[DFT (r2SCAN)] C interface diffusion at the Cu(111) ∥ β-Si3N4(0001) CSL interface, near-coincidence 9:1 cell, rotated through 0°, Si3N4 layer under -0.3% and -0.3% in-plane strain (remark: this method missed its lab check; an idealized interface): ΔE_sub of C relative to the most stable C state there = 0.65 eV, ΔE(C_i) relative to the most stable C state there = 0.00 eV
[r2SCAN on HSE06 geometries] baddeleyite (zirconium(IV) oxide), substitutional Ir impurity at the Zr site (Ir_Zr), charge +2, spin 3/2, about C1 symmetry, nucleus: O with 1 Ir at 1.87 Å and 2 Zr at 2.34 to 2.40 Å, 1.87 Å from the atom with the most spin: ¹⁷O nuclear quadrupole coupling e²Qq/h = -4.80 MHz, spin density integrated over the atom's Voronoi cell = 0.390 electrons
[PBEsol at r2SCAN's lattice] hexagonal La2O3 (space group P-3m1), interstitial H next to interstitial O, charge +1, at a 6-fold site of O, C1 symmetry, local vibrational mode: the 3rd highest of 4, mainly a stretch of O-O (remark: its lab check passed, but had no case like this): harmonic frequency = 885 cm^-1
[DFT (r2SCAN)] interstitial oxygen near the HfO2/Ge(001) heterointerface, 0.5 Å into the Ge from interface 1, the upper (001) face of Ge against HfO2, bonded to 2 Ge at charge +2, bonded to 1 Ge + 1 Hf at charge -2 (remark: one site in one model; shallow levels aren't counted; includes a wider rearrangement of the stack): most stable charge state over the full Ge bandgap = 0.00 e
[DFT (r2SCAN)] amorphous oxide of In and Zn in the atomic ratio 5:1, O atom (bonded to 3 In; 1.79 Å from the defect) at interstitial H (charge +1; as a hydroxyl; nearest metals Zn at 2.4 Å, In at 2.6 Å, In at 2.7 Å, In at 3.0 Å and In at 3.1 Å) (remark: such values missed their lab check; a learned potential made the glass): ¹⁷O quadrupole coupling C_Q (eQV_zz/h) = 4.02 MHz, quadrupolar asymmetry parameter ηQ = 0.41
[ωB97X-D3(BJ)] gas-phase ligand exchange between SnCl2 and In(CH3)3 to form Sn(CH3)Cl and In(CH3)2Cl: d(Sn–C) of the new bond in the first product = 2.16 Å, Mayer bond order (MBO) of the newly formed Sn–C bond in the first product = 1.05, q_Hirshfeld(Sn) in product 1 = 0.42 e, d(In–Cl) of the new bond in the second product = 2.36 Å, BO_Mayer(In–Cl) of the new bond in product 2 = 0.92, net charge on In in the second product from Hirshfeld population analysis = 0.62 e
[DFT (r2SCAN)] V_As near the Al2O3/In0.5Ga0.5As(110) interface, 9.1 Å into the In0.5Ga0.5As from interface 2, the lower (110) face of In0.5Ga0.5As against Al2O3, at a site bonded to 2 Ga + 2 In, Fermi level at the VBM of In0.5Ga0.5As, against grey As (remark: one site in one model; the defect moves or rebonds away from this site; not checked against measurements): ΔEf, charge state -3 = 5.02 eV
[harmonic transition-state theory on rev-vdW-DF2] the reaction CH3CH2OH* → CH2CH2OH* + H* on Mo(110) precovered with 2.3 acac per nm², 1.75 nm² cell, acac: acetylacetonate (remark: this method missed its lab check on clean surfaces' barriers; the layer has a lower arrangement that the search missed): log10(k1/s⁻¹), forward step, T = 200 °C = 4.7, log10(k1/s⁻¹), forward step, T = 300 °C = 5.9, log10(k1/s⁻¹), forward step, T = 400 °C = 6.8, log10 of the reverse rate coefficient in s⁻¹ per surface site at 300 °C, for unit coverages of the reacting species = 4.4